Calculations on MnSr2GeO6 in Fm-3m, #225 with r²SCAN+U yield a density ρ of 6.01 g/cm³.
Calculations on monoclinic lithium metaborate with PBEsol yield a mean linear thermal expansion coefficient at 300 K (full QHA, PBEsol) of 17.2 ×10⁻⁶ K⁻¹ and a PBEsol share of the thermal expansion from γ > 0 modes offset by γ < 0 modes at 300 K of 5 %.
With r²SCAN+rVV10, we obtain for CuSO4·H2O in C2/c, #15 a density ρ of 3.46 g/cm³, an E_compound − E_competing phases of 7 meV atom⁻¹ and a cohesion energy of 4.12 eV atom⁻¹.
With r2SCAN, we obtain for ordered Cs0.75Li0.25Sn in P2_1, #4 a magnetic moment of 0.00 μ_B/atom.
With r2SCAN, we obtain for YPb2SbO6 in Fm-3m, #225 a magnetic moment of 0.00 μ_B/atom.
Calculations on NiCsPO4 in P-1, #2 with r2SCAN yield a density ρ of 4.10 g/cm³, an E_compound − E_competing phases of 25 meV atom⁻¹ and a cohesion energy of 4.93 eV atom⁻¹.
Calculations on NaF3 in R-3m with PBE yield an elastic shear modulus of 4.6 GPa and a Young's modulus E of 13 GPa.
Calculations on cadmium antimonide (CdSb) in Pbca, #61 with HSE06 yield a theoretical minimum direct band gap of 0.81 eV.
With r²SCAN+rVV10, we obtain for CoMgB in P4/nmm, #129 a formation energy from the elements of -0.15 eV atom⁻¹.
Calculations on MnB2O4 in C2/c, #15 (start: HSE06) with spin-polarised G0W0@HSE06 yield an onset of empty d states above EC in HSE06-based G0W0 of 0.37 eV.
With HSE06, we obtain for Li2Rb3Cs2F7 in I4/mmm, #139 a theoretical band gap of 7.53 eV.
Calculations on PbVO3 in Pnma with r²SCAN+U yield a magnetic moment of 0.00 μ_B/atom.